Calculated properties

| crystal | symmetry | method | remark | highest phonon wavenumber at q = 0 (without LO–TO splitting) [cm-1] |
|---|---|---|---|---|
| Co4Rh | I4/m | DFT (PBEsol) | without LO-TO splitting | 247 |